We ran r2SCAN+rVV10 on bixbyite-type In2O3(111) with 6.8 HBr per nm² adsorbed on the clean surface (cell area 1.78 nm²) (remark: a rebuilt layer, which a real surface needn't reach; from a provisional projection) and found that its mean ICOHP of the intact back bonds to In before the modification (lifted surface O bonded to 1 H of the added atoms) is -4.16 eV and its mean ICOHP of the intact back bonds to In after the modification (lifted surface O bonded to 1 H of the added atoms) is -3.68 eV.
We ran B3LYP-D4/C-PCM with no outer waters on aqueous-phase [Zn(C3H4N2)2(H2O)4]2+ (octahedral, singlet, ligand bound by 2 ring N, protonated at ring N ×2; ligand, in any protonation state: imidazole) and found that its highest harmonic wavenumber is 3834 cm-1.
We ran r2SCAN-D4//ωB97X-D3(BJ) on the reaction TiF2(NH2)(g) + e⁻ → TiF2(g) + NH2⁺(g) + 2e⁻ (remark: not checked against measurements) and found that its thermochemical threshold energy at 0 K is 15.18 eV.
We ran rev-vdW-DF2 on the reaction Al(N(CH3)2)2* + RhCl(CO)2* → Al(N(CH3)2)2Cl* + Rh(CO)2* on Al/Rh-terminated RhAl(110) and found that its Rh-Cl distance in the transition state (breaking bond) is 2.39 Å, its Al-Cl distance in the transition state (forming bond) is 4.00 Å, its magnitude of the transition state's imaginary frequency (rigid slab) is 20 cm-1, its net Bader charge on the adsorbate in the transition state is -0.99 e and its zero-point correction to the forward barrier is -0.02 eV.
We ran transition-state theory on optB88-vdW//r2SCAN+rVV10 on the reaction Hf(NMe2)4 → Hf(NMe2)3* + NMe2* (Hf(NMe2)4 = tetrakis(dimethylamido)hafnium) at a full inhibitor layer of trimethylamine (bound by NMe3 → C3H8N* + ½ H2; 3.2 per nm²), less one molecule per cell, on bare Ru(0001) (1.57 nm² cell, gas at 10 Pa) (remark: not checked against measurements; from a constrained structure, not a true saddle; the inhibitors move aside, over an unknown barrier; the product can fall back, so it assumes a further step that takes 1 s; with estimated vibrations) and found that its log10 of the net rate per site in s⁻¹, ignoring competing reactions (150 °C) is -13.2, its log10 of the net rate per site in s⁻¹, ignoring competing reactions (250 °C) is -14.5 and its log10 of the net rate per site in s⁻¹, ignoring competing reactions (350 °C) is -15.3.
We ran harmonic transition-state theory on rev-vdW-DF2 on splitting off of C from adsorbed CCCCC, leaving adsorbed CCCC, on Si-terminated tetragonal MoSi2(112) (remark: this method missed its lab check on barriers; the surface itself rearranges) and found that its log10 of the forward rate constant in s⁻¹ (200 °C) is -6.3, its log10 of the forward rate constant in s⁻¹ (300 °C) is -2.8, its log10 of the forward rate constant in s⁻¹ (400 °C) is -0.3 and its log10 of the backward rate constant in s⁻¹ (300 °C, per site at unit coverages) is 4.8.
We ran CCSD(T)//ωB97X-D3(BJ) on the GaCl + Br⁺ + 2e⁻ channel in the electron ionization of gas-phase GaClBr (remark: not checked against measurements) and found that its thermochemical threshold energy at 0 K is 13.09 eV.
When the Ge-vacancy pair (GeSi–VN) in beta-Si3N4 (P6_3/m) (N site, CN = 3 (Si), d_avg = 1.73 Å, M = 0 μB (q = +1), 1 μB (q = 0), metastable at q = +1) is calculated with r²SCAN (remark: such barriers missed their lab check, and real ones can be far lower), the Marcus capture barrier (electron capture at charge +1) is 1.16 eV, the classical capture barrier from the configuration-coordinate curves (hole capture at charge 0) is 0.32 eV and the Marcus capture barrier (hole capture at charge 0) is 0.25 eV.
We ran ωB97X-D3(BJ) on the gas-phase abstraction pathway from MoCl4 + CH3 to MoCl3 + CH3Cl and found that its Mo-Cl distance (reacting bond in the first reactant) is 2.22 Å, its Mo-Cl Mayer bond order (reacting bond in the first reactant) is 1.12 and its Hirshfeld charge on the Mo in the first reactant is 0.61 e.
When the reaction Ru(tmm)(CO)3 → Ru(tmm)(CO)2* + CO* (Ru(tmm)(CO)3 = tricarbonyl(trimethylenemethane)ruthenium) at a full inhibitor layer of pyridine (bound by pyridine → C5H4N* + H*; 3.8 per nm²) on clean (001) surface of C54-type TiSi2 (1.57 nm² supercell, gas pressure 10 Pa) is calculated with transition-state theory on r2SCAN+rVV10 (remark: not checked against measurements; from a constrained structure, not a true saddle; the slab has a lower form; the top may be a constrained point on the way into the layer; with estimated vibrations), the Arrhenius activation energy of the reaction from the adsorbed state (250 °C) is 2.42 eV, the log10 of the prefactor of the reaction from the adsorbed state in s⁻¹ (250 °C) is 11.4, the log10 of the rate constant of the reaction from the adsorbed state in s⁻¹ (250 °C) is -11.8, the log10 of the reverse rate constant in s⁻¹ (250 °C) is -9.1 and the log10 of the reaction probability per collision (250 °C) is -23.8.
When the Ti interstitial (Ti(i)) in monoclinic HfO2 (charge +1, spin 1/2, about Ci symmetry, nucleus: Hf with 7 O at 2.05 to 2.24 Å, 2.96 Å from the atom with the most spin, mean of 2 alike) is calculated with HSE (remark: hardly checked against measurements for such a metal; the isotropic part lacks core polarization), the principal ¹⁷⁷Hf hyperfine value (smallest in size) is -4.94 MHz, the principal ¹⁷⁷Hf hyperfine value (middle in size) is -7.61 MHz and the principal ¹⁷⁷Hf hyperfine value (largest in size) is -9.65 MHz.
We ran rev-vdW-DF2 with spin-orbit coupling on a stack of α-In2Se3-type In2S3 (fourfold side up), α-In2Se3-type In2S3 (fourfold side up) and α-In2Se3-type In2S3 (fourfold side down) (bottom to top) in AcBbA BaCcB CaAbC stacking (stacking written from the bottom layer up, anion sites capitalized) (remark: not checked against measurements; rough, as the gap is nearly or fully closed) and found that its share of the conduction band minimum on layer 2 from the bottom is 5 % and its share of the conduction band minimum on layer 3 from the bottom is 5 %.
We ran r2SCAN+rVV10 on methoxo(methyl)bis(methylcyclopentadienyl)hafnium adsorbed on a full inhibitor layer of aniline (bound by aniline → C6H6N* + ½ H2; 2.0 per nm²), less one molecule per cell, on clean tungsten (110) surface (supercell area of 1.48 nm²) and found that its shortest distance from the molecule's C to the surface's W is 2.12 Å, its height of the precursor's Hf above the undisturbed layer's top heavy atom is 2.2 Å and its net Bader charge of the adsorbed molecule is -1.13 e.
We ran HSE06 on r2SCAN+rVV10 geometries on Zr_Hf at the 180° domain wall on (010) in polar orthorhombic Hf0.5Zr0.5O2 (space group Pca2_1) (with the tetragonal pattern kept and the polar layers in register, cations ordered in planes that alternate along c, at +1% biaxial strain across the polar axis, charge 0, defect at (0, 0, 0) of the non-polar parent's cell, one defect per 53 Å² of wall, wall moving with oxygen staying in its cation tetrahedron) (remark: not checked against measurements) and found that its barrier for the wall to step through the defect (easier direction) is 0.157 eV, its barrier for the wall to step through the defect (harder direction) is 0.172 eV, its highest overall climb for the wall to pass the defect (easier direction) is 0.222 eV, its highest overall climb for the wall to pass the defect (harder direction) is 0.223 eV and its barrier for the same area of wall without the defect is 0.206 eV.
When BH2Br on Mo(110) is calculated with detailed balance with unit sticking on RPBE//rev-vdW-DF2 (remark: the same calculation in rev-vdW-DF2 missed its lab check on binding energies; some starts fell apart, so it may be short-lived), the log10 of the desorption rate constant in s⁻¹ (200 °C) is -5.4, the log10 of the desorption rate constant in s⁻¹ (300 °C) is -1.5 and the log10 of the desorption rate constant in s⁻¹ (400 °C) is 1.2.
We ran HSE on a peroxide defect (q = +2) formed by hole self-trapping in amorphous In-Zn oxide with In:Zn = 2:1 (remark: a learned potential made the glass; not checked against measurements, and a related check on crystals missed) and found that its standard deviation over sites at the top of the valence band of the transition level (+2/0) is 0.11 eV and its standard deviation over sites at the top of the valence band of the transition level above valence band (+2/0) is 0.09 eV.
We ran ωB97M-V//r2SCAN+rVV10 on the reaction O-H* + SiH(NMe2)3 → O-SiH(NMe2)2* + HNMe2 (SiH(NMe2)3 = tris(dimethylamino)silane) at a full inhibitor layer of (dimethylamino)trimethylsilane (bound by SiMe3(NMe2) + H* → SiC3H9* + C2H7N; 2.8 per nm²) on amorphous SiO2 with 4.1 OH per 100 Å² of surface (supercell area of 1.45 nm²) (remark: not checked against measurements; a higher saddle may lie on the way; an unconfirmed saddle; one patch of a glass that a learned potential made; the slab has a lower form) and found that its transition-state energy (relative to the separated reactants) is 1.25 eV, its activation barrier (from the adsorbed state) is 1.98 eV and its shift of the transition-state energy by the inhibitor (inhibited less uninhibited surface, each at its best site) is 1.93 eV.
We ran ωB97M-V/SMD//B3LYP-D4 on the aqueous cleavage of the Si-N bond of Si(NH2)F2-NHSiH3 (a cluster model of silicon nitride) by H3PO4 (3 further explicit waters, etchant at 1 mol/L, an alternative to the lowest path found, associative path) (remark: this method missed its lab check; the vibrations don't confirm a saddle; ωB97M-V's Si-N barriers are far below those from measured etch rates) and found that its Gibbs energy barrier at 25 °C (largest rise from the reactants or any minimum reached first) is 40.9 kJ/mol.
We ran r²SCAN on an O atom (bonded to 1 Ga and 2 Zn; 2.89 Å from the defect) at an O vacancy (charge 0; the missing O was bonded to 1 Ga and 2 Zn; nearest metals Ga at 1.5 Å, Zn at 1.7 Å, Zn at 1.9 Å, Ga at 2.7 Å and Ga at 2.7 Å) in amorphous InGaZnO4 (cooled at 270 K/ps) (remark: such values missed their lab check; a learned potential made the glass; includes a lasting rearrangement of the glass) and found that its quadrupole coupling C_Q of ¹⁷O is 5.82 MHz and its field-gradient asymmetry η is 0.07.
When V3GeC (Cmcm) (at the r2SCAN equilibrium geometry, lattice constants ordered a < c < b) is calculated with LAK, the ballistic conductance per area (across the (111) plane) is 0.426 ×10¹⁵ S/m².
When a surface Ga atom (bonded to 3 As, and to C of the adsorbate; 0.1 Å below the adsorbate-free surface's top heavy atom) beside reacted GaMe3 (split into C2H6Ga (on As) and CH3 (on Ga)) on bare GaAs(110) (coverage 0.74 per nm²) is calculated with HSE06 ΔSCF on r2SCAN+rVV10 geometries (remark: its lab check passed, but had no case like this; other products may be lower), the core-level Ga 2p3/2 binding-energy shift (relative to the substrate's own line) is -0.41 eV.
We ran LAK on r2SCAN geometries on a Zn atom (bonded to 4 O; 3.99 Å from the defect) at an O vacancy (charge +2; the missing O was bonded to 1 In, 1 Ga and 2 Zn; nearest metals Zn at 1.8 Å, In at 2.3 Å, Zn at 2.5 Å, Zn at 3.0 Å and Ga at 3.1 Å) in amorphous In-Ga-Zn oxide (In:Ga:Zn = 1:1:2) (remark: such values missed their lab check; a learned potential made the glass; includes a lasting rearrangement of the glass) and found that its quadrupole coupling C_Q of ⁶⁷Zn is 19.4 MHz.
We ran ωB97M-V//ωB97X-D3(BJ) on the gas-phase dissociative ionization e⁻ + PtF4 → PtF3 + F⁺ + 2 e⁻ (remark: not checked against measurements) and found that its thermochemical threshold energy at 0 K is 20.30 eV.
When Ti-site-substituted SrTiO3 in the perovskite structure (5 Hf per 8 f.u.) (SQS, no configurational averaging, zero stress, space group: P1, pseudocubic axes: a ≤ b ≤ c) is calculated with GGA-PBEsol (remark: not checked against measurements; omits the quantum motion that keeps real SrTiO3 non-polar; includes local shifts around the defects), the mean polar displacement of Ti along a is 0.085 Å, the mean polar displacement of Ti along b is 0.003 Å and the mean polar displacement of Ti along c is 0.080 Å.